PET-MAD-S 1.6 (machine-learned potential) gives Hg_Ag in monoclinic Au6Ag2Zn3 (C2/m) (1 out of 6) (remark: doubtful: it relaxed to a cell whose proportions differ from the given one's by over 8%) an energy of substitution of 0.34 eV. LDA predicts that Ga_P (site 2 of 2) in α-cadmium diphosphide (1 out of 16) (remark: doubtful: it includes the strain energy of another functional's geometry) has an energy of substitution of 1.24 eV. LDA gives Cl_Br in tetragonal Tl5Te2Br (I4/mcm) (1 out of 4) (remark: doubtful: it includes the strain energy of another functional's geometry) an energy of substitution of -0.04 eV. PET-OMat-S (machine-learned potential) gives Sb substituting for Se in a sheet of Nb2WS4Se2 (1 in 8) an energy of substitution of 1.97 eV. PBEsol gives Ca_Y (next to 6 Ag and 4 Au) in tetragonal Y2AuAg3 (P4mm) (1 out of 8) an energy of substitution of 0.53 eV. HSE06 gives Ge_Pb in cubic Y3PbC (Pm-3m) (1 out of 8) an energy of substitution of 0.27 eV. PBEsol predicts that Bi_As (site 2 of 2) in monoclinic Sc5As4Se (C2/m) (1 out of 12) has an energy of substitution of 1.87 eV. r2SCAN gives Nb_Hf (site 2 of 2) in hexagonal Hf4GaSnN2 (P-6m2) (1 out of 16) an energy of substitution of 0.86 eV. PBEsol predicts that N substituting for O (next to 1 Cu and 2 W) in CuGaW2O8 (C2/c) (1 in 32) has an energy of substitution of 3.22 eV. PET-OMat-S (machine-learned potential) gives Te substituting for Sn in antiperovskite Ba3SnO (Pm-3m) (1 in 7) an energy of substitution of -1.10 eV. r2SCAN gives Au substituting for V in MgV2O4 (I41/amd) (1 in 8) an energy of substitution of 6.72 eV. PET-OMat-S (machine-learned potential) predicts that Ge_Al (site 2 of 3) in hexagonal MoAl5 (P6322) (1 out of 30) has an energy of substitution of 0.47 eV. r2SCAN gives S_N in hexagonal Zr3InN2 (P63/mmc) (1 out of 12) (remark: doubtful) an energy of substitution of 1.40 eV. r²SCAN+D3(BJ) gives P_Te (site 3 of 3) in triclinic ordered NbWSe2.5Te1.5 (P1) (1 out of 6) an energy of substitution of 0.46 eV. r²SCAN+SOC gives Nb substituting for Cu (site 2 of 2) in Cu3AsSe4 (I-42m) (1 in 15) (remark: doubtful: it includes the strain energy of another functional's geometry) an energy of substitution of -0.81 eV. PET-MAD-S 1.6 (machine-learned potential) predicts that Cu substituting for Cd (next to 1 S and 3 Te) in CdZn3S3Te (P3m1) (1 in 6) has an energy of substitution of 0.08 eV.